Simulation summary

Task: estimate the ωB97X-D3(BJ) result for the gas-phase reaction Sn(CH₃)₄ + HBr → Sn(CH₃)₃Br + CH₄.
Answer: new Sn–Br bond length in the first product 2.49 Å, MBO of the newly formed Sn–Br bond in product 1 0.92, first product's Hirshfeld charge on tin 0.51 e, r(H–C) for the bond formed in the second product 1.10 Å and Mayer bond order between the newly bonded H and C atoms in the second product 1.00